Calculated properties

With HSE12s, we obtain for neutral antisite copper on the aluminum sublattice (CuAl) in TiIrCuAl (F-43m) (cell size N_atoms = 32) a density of states within about 0.4 eV of the Fermi level of 0.544 states/eV per atom.

With PBEsol+SOC, we obtain for a neutral chromium vacancy defect (VCr) in Ta2CrB6 (P6/mmm) (cell size N_atoms = 36) a density of states within about 0.4 eV of the Fermi level of 0.347 states/eV per atom and a largest orbital moment on one atom, in size of 0.003 μB.

Calculations on Bi substituting for Te in PtSeTe (P-3m1) (25% Bi) with rev-vdW-DF2 yield a density of states within about 0.4 eV of the Fermi level of 0.379 states/eV per atom.

With HSE06, we obtain for vanadium substituting for molybdenum in Ta3W2Mo (P3m1) (sublattice concentration 1/6) a density of states within about 0.4 eV of the Fermi level of 0.670 states/eV per atom.

With r2SCAN, we obtain for tungsten substituting for niobium (WNb) (next to 4 Mo and 4 Rh) in Nb4Mo3Rh (Pmmm) (sublattice concentration 1/16) a density of states within about 0.4 eV of the Fermi level of 0.649 states/eV per atom.

With r2SCAN, we obtain for a neutral V-on-Mo antisite (site 2 of 3) in VMo7 (R-3m) (32-atom cell) a density of states within about 0.4 eV of the Fermi level of 0.517 states/eV per atom.

Calculations on NbWTi4Si2C8 (Pm) with PBEsol yield a density of states within about 0.4 eV of the Fermi level of 0.336 states/eV per atom.

With BEEF-vdW, we obtain for silicon substituting for antimony (SiSb) in BaZn2Sb2 (I4/mmm) (sublattice concentration 1/10) a density of states within about 0.4 eV of the Fermi level of 0.264 states/eV per atom.

With r2SCAN, we obtain for HfTaMnAu9 (I4/mmm) (remark: doubtful) a density of states within about 0.4 eV of the Fermi level of 0.710 states/eV per atom.

Calculations on neutral antisite silicon on the iridium sublattice (SiIr) in IrRhZnSi (F-43m) (cell size N_atoms = 64) with OFR2 yield a density of states within about 0.4 eV of the Fermi level of 0.449 states/eV per atom.

Calculations on Ta6CrGa (Pm-3) with v2-sregTM yield a density of states within about 0.4 eV of the Fermi level of 0.747 states/eV per atom, a spin polarisation near the Fermi level of -15.31 % and a largest spin moment on one atom of 1.747 μB.

With HSE06, we obtain for lanthanum substituting for hafnium (LaHf) (4-fold site) in Hf3Ge2 (P4/mbm) (sublattice concentration 1/18) a density of states within about 0.4 eV of the Fermi level of 0.512 states/eV per atom.